Simulation summary

Within DFT-r2SCAN, vanadium incorporated on the tin sublattice in IrSn in P-3m1 (1/18 substitution) is found to have a density of states within about 0.4 eV of the Fermi level of 0.389 states/eV per atom.
Within DFT-HSE06, a neutral Hf-on-Y antisite in Y2HfN3 in I4/mmm (30-atom cell) is found to have a density of states within about 0.4 eV of the Fermi level of 0.169 states/eV per atom.
Within DFT-HSE06, a neutral Hf-on-Ga antisite in Hf10Ga6C in P-31m (34-atom cell) is found to have a density of states within about 0.4 eV of the Fermi level of 0.540 states/eV per atom.
TiCrAs in P-62m was studied in DFT (LDA), where its density of states within about 0.4 eV of the Fermi level equals 0.745 states/eV per atom.